SiOCN (amorphous, 11 at% H, model formula Si40O40N18C10H14), reaction Si-N + HBr → Si-Br + H-N of one molecule with one Si-N bond, at one 1.74 Å bond picked as typical, with the attacked Si bonded to 3 O and 1 N, and the leaving N to 1 H and 2 Si at angles of 107° and 139° to the bond, with the molecule beside it, before it reacts by r2SCAN+rVV10 (remark: the glass is a bond-switching model) => distance from the attacked Si to the leaving N 1.74 Å, distance from the attacked Si to the molecule's Br 4.02 Å, distance from the molecule's Br to the transferred H 1.45 Å, distance from the leaving N to the transferred H 4.18 Å
amorphous Si2N2O network, reaction Si-N + CH3OH → Si-OCH3 + H-N of one molecule with one Si-N bond, at one 1.73 Å bond picked for a low transition state, with the attacked Si bonded to 1 O and 3 N, and the leaving N to 3 Si at angles of 93° and 156° to the bond, with the molecule beside it, before it reacts by r2SCAN+rVV10 (remark: a learned potential made the glass; other bonds change too) => distance from the attacked Si to the leaving N 1.73 Å, distance from the attacked Si to the molecule's O 4.91 Å, distance from the molecule's O to the transferred H 1.00 Å, distance from the leaving N to the transferred H 5.42 Å